We ran PBEsol on r2SCAN+rVV10 geometries on an isolated slab of 6 cation layers cut parallel to the (001) plane of β-Ga2O3 (space group C2/m) (hkl for a 12.2 × 3.0 × 5.8 Å cell, 2×1 in-plane cell, +4 H2O per face per 37 Å²) (remark: not checked against measurements; some molecules are loosely bound and turn easily; sensitive to the arrangement of H) and found that its magnitude of the vacuum-level step across the film is 0.00 eV. We ran PBEsol + Landauer transport on silver replacing nickel at a Σ5 (310)[001] symmetrical tilt boundary in CsCl-structured NiAl (boundary loaded with 1.29 solute atoms per nm²) (remark: the same calculation in r2SCAN missed its lab check on pure metals' clean boundaries; may not be converged) and found that its excess specific resistance relative to the clean boundary is 0.037 fΩ m², its specific resistance is 0.593 fΩ m², its mean probability of electron backscattering at the interface is 37.4 % and its Landauer conductance divided by cross-sectional area is 0.6302 ×10¹⁵ S/m². When a Co interstitial defect in cubic diamond (C) (charge state -1, free-carrier scattering neglected) is calculated with PBEsol (partly with r2SCAN force constants) + T-matrix and Boltzmann transport (remark: the same calculation in r2SCAN missed its lab check on dopants that give free carriers; from a small supercell, whose images affect the defect strongly), the defect concentration for a 10% reduction in lattice thermal conductivity at room temperature is 9.2e+17 cm⁻³ and the defect concentration for a 50% reduction in lattice thermal conductivity at room temperature is 1.2e+19 cm⁻³. We ran r²SCAN on an O atom (bonded to 1 In, 1 Ga and 1 Zn; 3.04 Å from the defect) at an O vacancy holding two H (charge 0; as two H on metals; the missing O was bonded to 1 In, 1 Ga and 1 Zn; nearest metals Ga at 1.9 Å, Zn at 2.3 Å, In at 2.5 Å, Ga at 2.8 Å and Ga at 3.1 Å) in InGaZnO4 in the amorphous state (remark: such values missed their lab check; a learned potential made the glass; includes a lasting rearrangement of the glass) and found that its nuclear quadrupole coupling constant C_Q of ¹⁷O is 5.26 MHz and its η (EFG) is 0.16. When hydrogen interstitial defect in amorphous In-Ga-Zn oxide of metal composition In:Ga:Zn = 1:3:6 (simulation cell of 154 atoms, sample ID 1, Fermi level at the conduction band bottom, energies vs. ½H2) is calculated with HSE06 (relaxed in HSE06) (remark: a learned potential made the glass; not checked against measurements), the E_f at the most stable site (q = +1) is -0.85 eV, the minimum E_form over sites (q = -1, non-hydride structures omitted at q = -1) is -0.20 eV and the formation energy at the energetically preferred site for a hydroxyl beside a pair of trapped electrons, net charge -1 is -0.50 eV. We ran r2SCAN+rVV10 on an N atom (in C10H24MoN3; bonded to C and Mo) of the adsorbed product of the step O-H* + Mo(NtBu)2(NMe2)2 → O-Mo(NtBu)2(NMe2)* + HNMe2 on hydroxylated monoclinic HfO2(-111), with 2.3 terminal OH and 2.3 bridging OH per nm² (coverage 0.76 per nm²) (remark: the product may have lower forms) and found that its N-C bond distance is 1.44 Å, its N-Mo bond distance is 1.74 Å and its height above the topmost non-hydrogen atom of the adsorbate-free surface is 2.4 Å. When a C atom (in C6O6W; bonded to O and W, and to N of the surface) of reacted W(CO)6 (turned into C6H2NO6W (with NH2 from the slab, on Si)) on β-Si3N4(0001) with 6.0 NH2 and 6.0 NH per nm² (coverage 0.67 per nm²) is calculated with r2SCAN ΔSCF on r2SCAN+rVV10 geometries (remark: its lab check passed, but had no case like this; other products may be lower; less sure, as electrons probably drifted into a level that the hole pulls down), the BE(C 1s) relative to E_vac of the surface prior to adsorption (single-line experimental calibration) is 290.86 eV. When a C atom (in CH3; bonded to 3 H, and to Al of the surface; one of 2 alike) of reacted GaMe3 (split into CH3Ga (on O) and 2 × CH3 (on Al)) on clean α-Al2O3(0001) (areal coverage of 0.73 per square nanometer) is calculated with r2SCAN+rVV10 (remark: other products may be lower), the min. C-H bond distance is 1.09 Å, the longest C-H bond distance is 1.10 Å, the adsorbate–surface C–Al bond length is 1.96 Å and the height above the topmost non-hydrogen atom of the adsorbate-free surface is 2.5 Å. We ran HSE06 on r2SCAN geometries on an O atom (bonded to 3 In and 1 Ga; 3.00 Å from the defect) at interstitial H (charge -1; as a hydroxyl; nearest metals In at 2.4 Å, In at 2.5 Å, In at 2.9 Å, Ga at 2.9 Å and Ga at 3.3 Å) in amorphous In-Ga-Zn-O (In:Ga:Zn = 3:1:1) (remark: such values missed their lab check; a learned potential made the glass; metals trap two of the electrons, and in HSE06 such forms are almost never as stable as charge +1) and found that its nuclear quadrupole coupling constant C_Q of ¹⁷O is -2.26 MHz. We ran r2SCAN+rVV10//rev-vdW-DF2 on the reaction Nb(Cp)* → Nb* + (Cp)* on Si-terminated NbSi2(10-12) (remark: this method puts whole depositions too far uphill; the surface itself rearranges) and found that its reaction energy at infinite separation of the adsorbed species is 1.96 eV. We ran PBEsol on HSE06 geometries on a gallium–phosphorus divacancy in zinc-blende GaP [F-43m] (charge -3, spin 1/2, about Cs symmetry, nucleus: Ga with 3 P at 2.42 to 2.53 Å and 1 Ga at 2.82 Å, 3.46 Å from the atom with the most spin, mean of 2 alike) and found that its N↑ − N↓ in the atom's Voronoi cell is 0.053 electrons. We ran HSE06 + a hydrogenic model with r2SCAN's band mass on a Li interstitial defect in wurtzite GaN (remark: a lower state may be missing; the host's gap may be too narrow; this method missed its lab check) and found that its (+/0) level relative to the valence band maximum is 3.19 eV and its donor ionization energy (+/0) is 0.03 eV. We ran HSE06 ΔSCF on r2SCAN geometries on a Ga atom (with a share of the trapped electrons; neighbours O at 1.87, 1.87 and 1.91 Å; nearest metal In at 2.67 Å; 1.76 Å from the defect) at an O vacancy (charge 0; the missing O was bonded to 1 In, 2 Ga and 1 Zn; nearest metals In at 1.4 Å, Ga at 1.8 Å, Zn at 2.5 Å, Ga at 2.5 Å and Ga at 3.5 Å) in amorphous In-Ga-Zn-O (In:Ga:Zn = 1:2:1) (remark: not checked against measurements; a learned potential made the glass) and found that its Ga 2p core-level binding energy shift relative to the Ga average in the defect-free film is -0.43 eV. When a Cl atom (bonded to Ge; one of 2 alike) of gaseous germanium dichloride (GeCl2) (isolated gas-phase molecule) is calculated with PBEsol ΔSCF on r2SCAN+rVV10 geometries, the chlorine 2p3/2 ionisation energy referred to the vacuum level and calibrated against one measured line is 205.68 eV and the Cl 2p3/2 core-level shift with respect to H-bound Cl in gaseous HCl is -1.71 eV. We ran B2GP-PLYP-D3(BJ)//ωB97X-D3(BJ) on the gas-phase dissociative electron attachment e⁻ + HfH(iPr)3 → Hf(iPr)3⁻ + H (remark: not checked against measurements) and found that its thermodynamic threshold energy at 0 K is 3.03 eV. When CH3CO(a) → CH2CO(a) + H(a) on the Ni(111) facet is calculated with harmonic transition-state theory on rev-vdW-DF2 (remark: this method missed its lab check on barriers), the log10 of the forward rate constant in s⁻¹ at 200 °C is 5.4, the log10 of the forward rate constant in s⁻¹ at 300 °C is 6.6, the log10 of the forward rate constant in s⁻¹ at 400 °C is 7.5 and the log10 of the reverse rate constant in s⁻¹ at 300 °C, per site at unit coverages is 7.9. We ran PBEsol on aluminum atoms randomly occupying ruthenium lattice sites in Ru [P6_3/mmc] (6.2 for every 100 atomic sites of the perfect crystal) and found that its calculated density is 12.0 g cm⁻³ and its ΔV/V0 vs. the defect-free crystal with equal site count (uncertainty ≥ 0.5 percentage points) is 0.4 %. When the abstraction reaction ZrF4 + CH3 → ZrF3 + CH3F in the gas phase is calculated with r2SCAN-D4//ωB97X-D3(BJ) (remark: the same calculation in ωB97M-V missed its lab check on activation energies; the saddle lies below the separated products), the enthalpy of the doublet transition state relative to the separated reactants at 298 K is 180.1 kJ/mol. We ran r2SCAN+rVV10 with HSE06 band edges on Y on Hf's site in 1T-HfS2 [P-3m1] (in the growth that favours it most, with chemical potentials relative to the elements of -5.89 eV for Y and -5.1 eV for Hf) (remark: not checked against measurements) and found that its formation energy E_f of the defect with charge +1 for a Fermi level at the top of the valence band is 2.18 eV, its formation energy E_f of the defect with charge -1 for a Fermi level at the top of the valence band is 1.60 eV and its defect formation energy with EF halfway between the VBM and CBM is 0.67 eV. We ran rev-vdW-DF2 on SiF4(ads) → SiF3(ads) + F(ads) on Mo(321) at a Si precoverage of 16.2 nm⁻² (lateral cell area: 1.11 nm²) (remark: this method missed its lab check on clean surfaces' barriers) and found that its transition-state energy relative to the adsorbed reactant is 1.13 eV and its transition-state energy referenced to the vapor-phase reactant is 0.89 eV. We ran rev-vdW-DF2 on CH3I on Si-terminated tetragonal MoSi2(112) (remark: this method missed its lab check on binding energies) and found that its adsorption free energy in the harmonic approximation at 200 °C and 10 Pa is 0.56 eV, its adsorption free energy in the harmonic approximation at 300 °C and 10 Pa is 0.77 eV and its adsorption free energy in the harmonic approximation at 400 °C and 10 Pa is 0.98 eV. We ran r²SCAN on an O atom (bonded to 2 In, 1 Ga and 1 Zn at 1.93 to 2.23 Å) in amorphous In-Ga-Zn-O (In:Ga:Zn = 2:1:1) (melt-quench model no. 3, without defects) (remark: such values missed their lab check; a learned potential made the glass; the sign means little, as η is near 1) and found that its nuclear quadrupole coupling constant C_Q of ¹⁷O is -3.67 MHz and its η (EFG) is 0.90. We ran HISS on a substitutional Se impurity at the O site in low quartz (SiO2) (N↑ − N↓ equivalent to 2 μB at q = +2 and 1 μB at q = +1, higher-lying local minimum at q = +1) (remark: the spin is unsure; this method missed its lab check) and found that its (2+/+) level relative to the valence band maximum is 2.27 eV and its (2+/+) level's depth below the conduction band minimum is 6.71 eV. We ran r2SCAN ΔSCF on r2SCAN+rVV10 geometries on an O atom (bonded to N) of intact adsorbed N2O on Ir(111), with a quarter layer of O in fcc hollows (2×2) (coverage 0.98 per nm²) (remark: at best metastable, as a reacted form is lower) and found that its O 1s binding energy (referenced to the Fermi level, calibrated to one measured line) is 533.41 eV. When rock-salt MgO with 3 Be for Mg in 16 formula units (one quasi-random cell, stress-free, space group P1, pseudocubic axes a ≤ b ≤ c, single domain at 0 K and fixed strain) is calculated with r2SCAN+rVV10 with PBEsol's Born charges and ε∞ (remark: this method missed its lab check; r2SCAN+rVV10 misses the rise in permittivity seen in real (Be,Mg)O films), the average total (electronic + ionic) dielectric constant is 9.59, the εs along a is 9.49, the b-axis static dielectric constant is 10.2 and the static relative permittivity along the c axis is 9.13. When the etch step H2O2(g) → H2O (near the surface, with no covalent bond to it) + O (on the site's own Si and its neighbour Si), with the surface's Si-Si parted (the first reaction of H2O2 near the Si-H end group's bond of (*Si)2(*SiH)SiH) on (2×1)-reconstructed Si(100) carrying one H on every dimer atom (A = 1.18 nm² per surface cell) is calculated with ωB97M-V//r2SCAN+rVV10 (remark: not checked against measurements), the E_ads of the reactant prior to reaction (more negative = stronger binding) is -0.30 eV and the product energy with respect to the separated reactants is -5.50 eV. We ran ωB97M-V//ωB97X-D3(BJ) on the gas-phase ligand exchange MoCp(CO)2(NO) + AlCl3 → MoCl(CO)2(NO) + AlCpCl2 (remark: not checked against measurements) and found that its H(products) − H(reactants) at 298 K is 155.3 kJ/mol, its Gibbs free energy change for the reaction at 100 °C and 1 bar is 144.9 kJ/mol, its Gibbs free energy change for the reaction at 200 °C and 1 bar is 142.3 kJ/mol, its Gibbs free energy change for the reaction at 300 °C and 1 bar is 139.6 kJ/mol and its Gibbs free energy change for the reaction at 400 °C and 1 bar is 136.9 kJ/mol. We ran r²SCAN on ZnO [P63mc] (wurtzite structure, in tension along [10-10], other stresses relaxed) (remark: this method missed its lab check) and found that its ideal tensile strength σ_ideal at the first Cauchy stress maximum is 17.9 GPa and its normalised ideal strength σid/E is 0.148. When the reaction EtSH → SEt* + H* (dissociative adsorption) on bare W(110) surface (lateral cell area of 1.13 nm²) is calculated with r2SCAN+rVV10 (remark: this method missed its lab check on barriers), the forward reaction barrier from the adsorbed state is 0.19 eV, the relative energy of the transition state (zero = separated reactants) is -1.82 eV and the energy barrier of the reverse step is 1.87 eV. When an isolated neutral He–In atom pair (different orbitals for different spins, lowest state found) is calculated with scalar-relativistic r2SCAN, the expectation value of the total spin-squared operator S² at r = 0.7 Å is 0.76, the expectation value of the total spin-squared operator S² at r = 0.8 Å is 0.76, the expectation value of the total spin-squared operator S² at r = 0.9 Å is 0.76, the expectation value of the total spin-squared operator S² at r = 1 Å is 0.76, the expectation value of the total spin-squared operator S² at r = 1.1 Å is 0.76 and the expectation value of the total spin-squared operator S² at r = 1.2 Å is 0.76. We ran ωB97M-V//ωB97X-D3(BJ) on the gas-phase dissociation C2F2⁻ → CF⁻ + CF (parent molecule: difluoroacetylene) (remark: not checked against measurements) and found that its dissociation energy at 0 K is 4.97 eV. When gaseous MoBr2 (name: molybdenum dibromide) is calculated with ωB97M-V without VV10//ωB97X-D3(BJ) (remark: not checked against measurements), the isotropic static electronic polarizability is 13.2 Å3.